Calculated properties

Ni₃PtCo₃Mn in Pmm2, Ga(Pt), 1 of 4 replaced by PBEsol → N(E) within ~0.4 eV of E_F 1.336 states/eV per atom, spin polarization near E_F -21.02 %, M_tot per cell 36.87 Bohr magnetons, maximum local spin moment 2.802 Bohr magnetons
YHf2Zr3N6 in P-1, neutral Zr-on-Hf antisite, 36-atom cell by r2SCAN+SOC → N(E) within ~0.4 eV of E_F 0.294 states/eV per atom
Zr₄S₅SeTe₂ in Pm by rVV10 → N(E) within ~0.4 eV of E_F 0.213 states/eV per atom, Hill shear modulus 19.57 GPa, Hill-averaged Young's modulus 47.79 GPa, Voigt-Reuss-Hill Poisson ratio ν_VRH 0.221
Ni₃VZr₂ in R3̄m, Va(Zr)⁰, supercell size: 24 atoms by r2SCAN → N(E) within ~0.4 eV of E_F 1.004 states/eV per atom, spin polarization near E_F 10.86 %, M_tot per cell 6.851 Bohr magnetons, maximum local spin moment 1.366 Bohr magnetons
NbRh in P4/mmm, In substituting for Nb, 25% In by PBEsol → N(E) within ~0.4 eV of E_F 0.788 states/eV per atom
SnIr in P3̄m1 by HSE06 → N(E) within ~0.4 eV of E_F 0.292 states/eV per atom
Sc₃GeN₂ in P6₃/mmc, v(Sc)⁰ (3-fold site), supercell size: 36 atoms by r2SCAN+SOC → N(E) within ~0.4 eV of E_F 0.202 states/eV per atom
Pd₂RbF₅ in Imma, v(F)⁰ (site 2 of 2), supercell size: 32 atoms by HISS → N(E) within ~0.4 eV of E_F 0.132 states/eV per atom
Ir₃MoTi₄ in I4/mmm by r2SCAN → N(E) within ~0.4 eV of E_F 0.577 states/eV per atom
HfTa2Cr8Al in P3m1, Zr substituting for Ta (next to 12 Cr, 3 Hf and 1 Ta), 1 in 6 by HSE12 → N(E) within ~0.4 eV of E_F 0.428 states/eV per atom
Sn₄Si₁₂C₄Ge₁₁P in Cm by PBEsol → N(E) within ~0.4 eV of E_F 0.130 states/eV per atom
L12 Cu₃Au, Al(Cu), 1 of 24 replaced by r2SCAN (remark: doubtful) → N(E) within ~0.4 eV of E_F 0.292 states/eV per atom
La3Ag3In in P-1, Au substituting for Ag (next to 1 Ag, 1 In and 7 La), 1 in 12 by PBEsol → N(E) within ~0.4 eV of E_F 1.077 states/eV per atom
Cu₃AsS₄ in P4̄3m by r2SCAN+SOC → N(E) within ~0.4 eV of E_F 0.355 states/eV per atom
Pt₃NiPd₈Co₄ in R3m by SOGGA11 → N(E) within ~0.4 eV of E_F 1.240 states/eV per atom, spin polarization near E_F -38.66 %, maximum local spin moment 1.961 Bohr magnetons
Cu₇Ni₅ in P3m1 by MS-PBEl → N(E) within ~0.4 eV of E_F 0.640 states/eV per atom, spin polarization near E_F -42.76 %, maximum local spin moment 0.811 Bohr magnetons